Computed values

* a-InGaZnO₄ obtained at a quenching rate of 270 K ps⁻¹, O atom (bonded to 2 In and 2 Ga; 3.36 Å from the defect) at interstitial H (charge +1; as a hydroxyl; nearest metals Ga at 2.4 Å, In at 2.6 Å, In at 2.8 Å, Zn at 2.9 Å and Ga at 3.1 Å): r2SCAN (remark: such values missed their lab check; a learned potential made the glass) ¹⁷O quadrupolar coupling constant C_Q -2.85 MHz, electric-field-gradient (EFG) asymmetry η 0.83